First-principles data

At the r2SCAN meta-GGA level, the (111) surface of HfRh3 (Pm-3m) shows an E_vac − EF of 4.53 eV.
According to r2SCAN meta-GGA, orthorhombic Au2Pd3Ba(131) surface (#65) has an E_vac − EF of 3.95 eV.
According to r2SCAN+rVV10, cubic W3Ta(110) surface (#225) has an E_vac − EF of 4.89 eV.
At the DFT (PBEsol) level, triclinic PdNi7Si8(11-2) surface (#2) (no spin) shows an E_vac − EF of 5.06 eV.
According to r2SCAN meta-GGA, the (112) surface of MgRhSi (Pnma) has an E_vac − EF of 4.25 eV.
According to r2SCAN meta-GGA, tetragonal Pd4CaSi2(111) surface (#136) has an E_vac − EF of 3.84 eV.
At the r2SCAN meta-GGA level, orthorhombic Ni3Sc2P4(101) surface (#64) (no spin) shows an E_vac − EF of 4.41 eV.
According to r2SCAN meta-GGA, orthorhombic TaPd23Sr8O32(010) surface (#44) has an E_vac − EF of 3.45 eV.
At the r2SCAN meta-GGA level, monoclinic Ti2ScO5(11-2) surface (#15) shows an E_vac − EF of 3.85 eV.
At the r2SCAN meta-GGA level, tetragonal PdCoZr4(112) surface (#97) shows an E_vac − EF of 3.80 eV.
According to r2SCAN meta-GGA, the (001) surface of BaMgNi2 (Pmma) has an E_vac − EF of 2.63 eV.
At the r2SCAN meta-GGA level, the (010) surface of YNiAl2 (Cmcm) (no spin) shows an E_vac − EF of 2.66 eV.